1. ZrCo2Al (Fm-3m), Ga substituting for Al, 1 in 8: GGA-PBEsol near-Fermi-level density of states (DOS, window half-width ≈ 0.4 eV) 0.590 states/eV per atom, spin polarisation near the Fermi level 33.87 %, total spin magnetic moment of the cell 7.84 Bohr magnetons, highest spin moment of any atom 0.577 Bohr magnetons
2. chalcopyrite CuGaS2, point defect Rh_{Cu}, 1 in every 8 substituted: HSE (remark: doubtful: it includes the strain energy of another functional's geometry) substitutional energy 1.63 eV
3. monoclinic ordered In0.5Al0.5Cl3 (C2, No. 5), free-standing 2D crystal, 3-layer stack: rVV10 EA 4.54 eV
4. cubic Co3In7 (Im-3m, No. 229): r²SCAN a 9.267 angstrom